Crystal	Symmetry	System	Method	Remark	Result
Ti3Nb2Ru5 intermetallic	P2/m, No. 10	(1 1 0) facet, 8.4 Å thick layer	GGA-PBEsol	-	density of states within about 0.2 eV of the Fermi level 0.734 states/eV per atom
Sc2HfIn3 intermetallic	P4/mmm, No. 123	(1 0 1) facet, 9.2 Å thick layer	HSE12s	-	density of states within about 0.2 eV of the Fermi level 0.661 states/eV per atom
palladium copper silicide Pd8CuSi2	Immm, No. 71	(0 0 1) facet, 5.7 Å thick layer	r²SCAN	-	density of states within about 0.2 eV of the Fermi level 0.657 states/eV per atom
hafnium gallium nitride Hf10Ga6N	P-31m, No. 162	(10-11) facet, 8.7 Å thick layer	GGA-PBEsol	-	density of states within about 0.2 eV of the Fermi level 0.912 states/eV per atom
IrCo intermetallic	Pnma, No. 62	(0 0 1) facet, 10.3 Å thick layer	r2SCAN+rVV10	-	density of states within about 0.2 eV of the Fermi level 0.990 states/eV per atom; spin polarisation near the Fermi level -10.78 %; largest spin moment on one atom 2.193 μB
platinum telluride Pt8Te	I4/mmm, No. 139	(0 0 1) facet, 7.9 Å thick layer	HSE	-	density of states within about 0.2 eV of the Fermi level 0.725 states/eV per atom
ytterbium ruthenium silicide YbRu2Si2	-	film, in (100) orientation,, ca. 8 Å thick	HSEsol	-	density of states within about 0.2 eV of the Fermi level 0.349 states/eV per atom
PtCu4Ga intermetallic	P-3m1, No. 164	(11-20) facet, 6.2 Å thick layer	GGA-PBEsol	-	density of states within about 0.2 eV of the Fermi level 0.376 states/eV per atom
SrCaAg2	-	(110) film, about 11 Å thick, with Ba for the outermost Ca	HSE	-	density of states within about 0.2 eV of the Fermi level 0.689 states/eV per atom
Mg6Pt2Ag intermetallic	P-3m1, No. 164	(10-10) facet, 15.9 Å thick layer	HSE12	-	density of states within about 0.2 eV of the Fermi level 0.276 states/eV per atom
Rh8Sn intermetallic	I4/mmm, No. 139	(0 0 1) facet, 3.8 Å thick layer	GGA-PBEsol	-	density of states within about 0.2 eV of the Fermi level 2.107 states/eV per atom
Mg2Rh3In intermetallic	P4/mmm, No. 123	(1 1 0) facet, 8.9 Å thick layer	rev-vdW-DF2	-	density of states within about 0.2 eV of the Fermi level 0.613 states/eV per atom
RhPt2Zn3 intermetallic	P4/mmm, No. 123	-	r²SCAN	-	density of states within about 0.2 eV of the Fermi level 0.211 states/eV per atom
lanthanum bismuth selenide La6BiSe5	C2/m, No. 12	(0 1 0) facet, 19.5 Å thick layer	HSE12s	-	density of states within about 0.2 eV of the Fermi level 0.423 states/eV per atom
Sr3PdSn3Bi2	P-62m	(10-10) surface, 14.1 Å film	WC	-	density of states within about 0.2 eV of the Fermi level 0.321 states/eV per atom
tantalum molybdenum vanadium carbide Ta4MoVC6	C2/m, No. 12	(1 1 0) facet, 8.8 Å thick layer	r²SCAN	-	density of states within about 0.2 eV of the Fermi level 0.464 states/eV per atom
Co3PtNi2 intermetallic	P3m1, No. 156	(11-20) facet, 5.1 Å thick layer	HSE	doubtful: the run may have ended in a false, metastable or unconverged electronic or spin state	density of states within about 0.2 eV of the Fermi level 0.224 states/eV per atom; spin polarisation near the Fermi level 19.36 %
HfGa2	Cmmm	(100) surface, 5.9 Å film	GGA-PBEsol	-	density of states within about 0.2 eV of the Fermi level 0.571 states/eV per atom
niobium molybdenum nitride NbMoN	P4/nmm, No. 129	(1 0 0) facet, 9.2 Å thick layer	r²SCAN	-	density of states within about 0.2 eV of the Fermi level 0.528 states/eV per atom
ZrV4Ru5 intermetallic	P4/mmm, No. 123	(1 1 0) facet, 8.4 Å thick layer	r²SCAN	-	density of states within about 0.2 eV of the Fermi level 0.858 states/eV per atom
magnesium iridium antimonide Mg2Ir3Sb	P-3m1, No. 164	(10-10) facet, 7.7 Å thick layer	HSE	-	density of states within about 0.2 eV of the Fermi level 0.448 states/eV per atom
PtAu5 intermetallic	Cmmm, No. 65	-	HSE	-	density of states within about 0.2 eV of the Fermi level 0.237 states/eV per atom
Co2ZnAl3 intermetallic	P4/mmm, No. 123	-	r2SCAN+rVV10	-	density of states within about 0.2 eV of the Fermi level 0.233 states/eV per atom; spin polarisation near the Fermi level 46.03 %; largest spin moment on one atom 0.784 μB
InAl8 intermetallic	I4/mmm, No. 139	(0 0 1) facet, 8.0 Å thick layer	LDA	doubtful	density of states within about 0.2 eV of the Fermi level 0.504 states/eV per atom
Hf2NbGa intermetallic	P4/mmm, No. 123	(1 1 0) facet, 7.3 Å thick layer	r²SCAN	-	density of states within about 0.2 eV of the Fermi level 1.050 states/eV per atom
Mg2HfGa5 intermetallic	I4/mmm, No. 139	-	HISS	-	density of states within about 0.2 eV of the Fermi level 0.256 states/eV per atom
niobium oxide Nb2O3	C2/c, No. 15	(1 1 0) facet, 8.8 Å thick layer	GGA-PBEsol	-	density of states within about 0.2 eV of the Fermi level 0.383 states/eV per atom
magnesium gallium germanide Mg2GaGe	P2_1/m, No. 11	(0 1 0) facet, 7.9 Å thick layer	r²SCAN	-	density of states within about 0.2 eV of the Fermi level 0.395 states/eV per atom
SrRhZn intermetallic	P4/nmm, No. 129	-	GGA-PBEsol	-	density of states within about 0.2 eV of the Fermi level 0.466 states/eV per atom; shear modulus (Hill average) 22.12 GPa; Young's modulus (Hill average) 55.63 GPa; elastic constant C11 105.2 GPa; elastic constant C12 25.53 GPa; elastic constant C13 20.76 GPa
Au8Ag3	-	(100) film, about 13 Å thick ({510} on the underlying cubic axes), with Hg for the outermost Au	TM	-	density of states within about 0.2 eV of the Fermi level 0.265 states/eV per atom
Sc4PtNi3 intermetallic	R-3m, No. 166	(11-20) facet, 8.9 Å thick layer	GGA-PBEsol	doubtful	density of states within about 0.2 eV of the Fermi level 0.576 states/eV per atom
vanadium titanium silicide VTiSi4	F222, No. 22	(1 1 0) facet, 6.0 Å thick layer	GGA-PBEsol	-	density of states within about 0.2 eV of the Fermi level 0.626 states/eV per atom; spin polarisation near the Fermi level 24.23 %; largest spin moment on one atom 1.045 μB